First-principles data

AuAsS [P21/c]
functional: vdW-DF3-opt2
net moment: 0.0 μB/atom

chalcopyrite AgAlTe2, (110) surface
functional: r²SCAN
ionization energy: 5.6 eV

Mn3Fe [Immm], (001) surface
functional: r²SCAN
surface energy: 2.1 J/m2

Sr3Ni2O5 [Cmcm], without spin polarization
functional: r²SCAN
energy of formation: -2.3 eV/atom

Cs2V5O13 [I4mm]
functional: r²SCAN+U
energy of formation: -2.4 eV/atom

TeSe [P3121], (10-10) surface
functional: r²SCAN+rVV10
surface energy: 0.2 J/m2

Ca4As2S [I-42d]
functional: the RPA on formation and cohesion (on r²SCAN's orbitals)
remark: from grey As
formation energy by the RPA: -1.59 eV per atom

MgMnO3 [R-3]
functional: r²SCAN+U
density: 4.37 g/cm³
energy above competing phases: -5 meV/atom

Cu3(SeO3)2F2 [C2/m]
functional: r²SCAN+U+rVV10
largest atomic moment: 0.74 μB
magnetisation: 0.00 T
lead of parallel spins over the best other order: -40 meV per magnetic atom

V8Co [R-3], (10-10) surface
functional: r²SCAN
work function: 4.6 eV

NaSrBr3 [R-3]
functional: r²SCAN+rVV10
density: 3.50 g/cm³
energy above competing phases: 45 meV/atom
cohesive energy: 3.63 eV/atom

CoAlSi [Pnma], temperature: 1600
functional: PET-MAD, by classical dynamics
mean linear thermal expansion from 300 K to 1600 K in dynamics under a universal potential: 11.9 10⁻⁶/K

HfMnSi [Pnma]
functional: r²SCAN
largest atomic moment: 3.06 μB
magnetisation: 0.00 T
size of the spin polarisation at Fermi level: 0.00 %
lead of parallel spins over the best other order: -65 meV per magnetic atom

La2Mn3Cu9As7 [P-6], (11-21) surface
functional: r²SCAN
surface energy: 0.9 J/m2

CaF2-type NiSi2
functional: r²SCAN
relative energy of the rutile form: 397 meV per atom

CuZn3InS5 [P1]
functional: r²SCAN
density: 4.39 g/cm³
energy above competing phases: 11 meV/atom
cohesive energy: 3.38 eV/atom

V8MoTc2 [C2/m], (132) surface
functional: r²SCAN
work function: 4.0 eV

CaYRuH6 [F-43m]
functional: r²SCAN
net moment: 0.0 μB/atom

CrVO4-type VPO4 [Cmcm]
functional: r²SCAN+U
density: 3.75 g/cm³
energy above competing phases: -46 meV/atom

C36 NbZn2 [P6_3/mmc], (20-21) surface
functional: r²SCAN
surface energy: 2.1 J/m2

Tl4HfTe4 [R-3]
functional: r²SCAN+rVV10
density: 8.53 g/cm³
energy above competing phases: -7 meV/atom
cohesive energy: 3.47 eV/atom

MnFeSi2 [P2_1], (010) surface
functional: r²SCAN
surface energy: 1.9 J/m2

PbCd2Cl6 [P-31m]
functional: r²SCAN+rVV10
net moment: 0.0 μB/atom

Rb2MnF5 [P4/mmm]
functional: derived from the RPA on the spins' coupling (on r²SCAN+U's orbitals)
lead of the best antiparallel order over parallel spins by the RPA: 31 meV per magnetic atom

MgSi7P10 [P1]
functional: r²SCAN
net moment: 0.0 μB/atom

Fe11Ga13O32 [P-1]
functional: r²SCAN+U
volume: 10 Å³/atom

cubic perovskite KMgF3
functional: G0W0 from r²SCAN
computed band gap by G0W0: 12.42 eV
computed excess of G0W0's gap over the outer core band's depth: 2.51 eV
depth of the outer core band under the valence top by G0W0: 9.91 eV
computed excess of G0W0's gap over the width of the top valence bands: 8.27 eV
empty range above the outer core band: 5.76 eV
width of the top group of valence bands by G0W0: 4.15 eV

Mg2ZnP2 [P3m1], (11-20) surface
functional: r²SCAN
surface energy: 0.9 J/m2

ThNi2Al [P6_3/mmc]
functional: r²SCAN
density: 8.95 g/cm³
energy above competing phases: -7 meV/atom
cohesive energy: 5.28 eV/atom
states at Fermi level: 0.68 per eV per atom

TlMgF3 [Pm-3m]
functional: r²SCAN
net moment: 0.0 μB/atom

Zn3MnS4 [I-42m], (102) surface
functional: r²SCAN
surface energy: 0.6 J/m2

LiBH3 [C2/m]
functional: r²SCAN
mean energy to give off all its H2: 0.96 eV per molecule
mass that it can give off as H2: 14.56 %